Task: estimate the r²SCAN+U result for VNbLaO6 (#5).
Answer: E_form -3.13 eV atom⁻¹

Task: estimate the r²SCAN result for ZrNbGa (P4/nmm).
Answer: E_form -0.50 eV atom⁻¹